Computed values

V_O near the orthorhombic HfO2(100)/amorphous SiO2 interface (0.3 Å into the orthorhombic HfO2 layer from interface 1, coordinated by 2 Hf plus 1 Si) was studied in DFT (r2SCAN) (remark: one site in one model; the same calculation in HSE06 missed its lab check), where its Et − EV (+2/0, o-HfO2) equals 2.94 eV, its Et − EV (0/-1, o-HfO2) equals 4.18 eV and its Et − EV (-1/-2, o-HfO2) equals 4.34 eV.